| crystal | case | functional | remark | result |
|---|---|---|---|---|
| a-HfO2 (6.7 OH/nm²) | full inhibitor layer of benzaldehyde (bound by benzaldehyde → benzaldehyde*), 1.19 nm² cell, 0.8 molecules per nm² | transition-state theory on ωB97M-V//r²SCAN+rVV10 | r2SCAN+rVV10 missed its lab check on layers' densities and losses; one more molecule would fit; one patch of a glass that a learned potential made; this layer may not form | lg(k_des/s⁻¹), molecular desorption, T = 150 °C 2.2; lg(k_des/s⁻¹), molecular desorption, T = 250 °C 5.2; lg(k_des/s⁻¹), molecular desorption, T = 350 °C 7.3; lg(k_des/s⁻¹), molecular desorption, T = 450 °C 8.7 |
| bare W(110) | Mo(CO)6 adsorbed on a full inhibitor layer of butylphosphonic acid (bound by BuPO3H2 → PC4H10O3* + ½ H2; 5.4 per nm²), 1.48 nm² cell | transition-state theory on rev-vdW-DF2//r²SCAN+rVV10 | not checked against measurements; with estimated vibrations | lg(k_des/s⁻¹), molecular desorption, T = 150 °C 12.6 |
| SiOCH, modeled as methylated amorphous SiO2 with 2.8 Si-CH3 and 1.4 OH per nm² | MoO2Cl2 adsorbed on a full inhibitor layer of acetic acid (bound by AcOH + OH* → C2H3O2* + H2O; 0.7 per nm²), 1.45 nm² cell | transition-state theory on ωB97M-V//r²SCAN+rVV10 | not checked against measurements; one patch of a glass that a learned potential made; the slab may have a lower form; with estimated vibrations | lg(k_des/s⁻¹), molecular desorption, T = 250 °C 12.0; lg(k_des/s⁻¹), molecular desorption, T = 400 °C 13.0 |
| bare (100) face of TiN | tricarbonyl(trimethylenemethane)ruthenium adsorbed on a full inhibitor layer of methanethiol (bound by MeSH → CH3S* + ½ H2; 6.2 per nm²), 1.78 nm² cell | transition-state theory on optB88-vdW//r²SCAN+rVV10 | not checked against measurements; with estimated vibrations | lg(k_des/s⁻¹), molecular desorption, T = 150 °C 12.1 |